Crystal & System & Method & Remark & Lower limit of log10 of the uptake rate on TiN(100) over that on SiO2 at 150 °C & Lower limit of log10 of the uptake rate on TiN(100) over that on SiO2 at 250 °C & Lower limit of log10 of the uptake rate on TiN(100) over that on SiO2 at 350 °C & Upper bound of the log10 uptake-rate ratio of TiN(100) to SiO2 at 150 °C & Upper bound of the log10 uptake-rate ratio of TiN(100) to SiO2 at 250 °C & Upper bound of the log10 uptake-rate ratio of TiN(100) to SiO2 at 350 °C \\
\hline
bare TiN(100) versus amorphous SiO2 with 4.1 OH per nm² & initial uptake of tricarbonyl(1,3-cyclohexadiene)ruthenium after the inhibitor pyridine (100 Pa; a layer with a one-molecule gap in each cell wherever it stays), precursor at 10 Pa & transition-state theory on optB88-vdW//r2SCAN+rVV10 (no better than guessing on published processes) & r2SCAN+rVV10 missed its lab check on sticking probabilities; first steps on ideal surfaces, not a film's selectivity; one patch of a glass that a learned potential made; the limits are for a further step that takes 1 s or no time; the slab has a lower form; this approach missed its lab check on selectivity; uptake on SiO2 may be too low; uptake on TiN(100) may be too low & -18.2 & -17.3 & -16.7 & -7.8 & -4.9 & -4.5 \\